Simulation summary

formula	symmetry	functional	remark	energy of mixing from In6Se5S and In6Te5S in the Cm structure [meV/atom]
monoclinic In6Te3Se2S	Cm, no. 8	r²SCAN	doubtful: it includes the strain energy of another functional's geometry	6.384